C5H11NO2 in P21/c, at 4 GPa | rVV10 (remark: doubtful) | hole effective mass (harmonic mean over directions): 3.237 m_0